Simulation summary

| Crystal | Case | Method | Remark | Reaction energy of the ligand uptake step [eV] |
|---|---|---|---|---|
| bare MgO(100) | reaction Mg(HCOO)* + HCOOH(g) → Mg(HCOO)2* + H* (on O) at a top Mg atom (originally bonded to 5 O), 1.41 nm² cell | RPBE//r2SCAN+rVV10 | not checked against measurements; a state may be metastable | -0.14 |
| amorphous GaF3 | reaction Ga* + F* + Hhfac(g) → Ga(hfac)* + HF(g) at a top Ga atom (originally bonded to 5 F), 1.39 nm² cell | HSE06-D3(BJ)//r2SCAN+rVV10 | not checked against measurements; one site of one small amorphous model | -0.65 |
| HfF4(100) with one added HfF4 unit | reaction Hf(acac)3* + F* + Sn(acac)2(g) → Hf(acac)4* + SnF(acac)(g) at the added Hf atom (originally bonded to 6 F), simulation cell with a 1.52 nm² cross-section parallel to the surface | ωB97M-V//r2SCAN+rVV10 | not checked against measurements; a state may be metastable; crowded by its periodic images | 0.52 |
| (10-10) surface of fluorinated wurtzite-type ZnO, 11.9 F atoms/nm² | reaction Zn(OH)* + F* + H2O(g) → Zn(OH)2* + HF(g) at a top Zn atom (originally bonded to 4 F and 1 O), simulation cell with a 1.34 nm² cross-section parallel to the surface | ωB97M-V//r2SCAN+rVV10 | not checked against measurements; the surface is metastable, as it has a lower form | 0.08 |
| InF3 (01-12) surface | reaction In(py)* + pyridine(g) → In(py)2* (py = pyridine) at a top In atom (originally bonded to 6 F), simulation cell with a 1.17 nm² cross-section parallel to the surface | rev-vdW-DF2//r2SCAN+rVV10 | not checked against measurements; a state may be metastable; crowded by its periodic images | -0.79 |
| clean amorphous HfO2 surface | reaction Hf(HCOO)2* + HCOOH(g) → Hf(HCOO)3* + H* (on O) at a top Hf atom (originally bonded to 5 O), simulation cell with a 1.19 nm² cross-section parallel to the surface | HSE06-D3(BJ)//r2SCAN+rVV10 | not checked against measurements; a state may be metastable; one patch of a glass that a learned potential made | -0.85 |
| MgCl2 (10-14) surface | reaction Mg(hfac)* + Cl* + Hhfac(g) → Mg(hfac)2* + HCl(g) at a top Mg atom (originally bonded to 5 Cl), simulation cell with a 1.56 nm² cross-section parallel to the surface | rev-vdW-DF2//r2SCAN+rVV10 | not checked against measurements | -0.29 |
| amorphous HfOF2 | reaction Hf(hfac)2* + F* + Hhfac(g) → Hf(hfac)3* + HF(g) at a top Hf atom (originally bonded to 6 F), 1.39 nm² cell | ωB97M-V//r2SCAN+rVV10 | not checked against measurements; a state may be metastable; crowded by its periodic images; one site of one small amorphous model | -0.08 |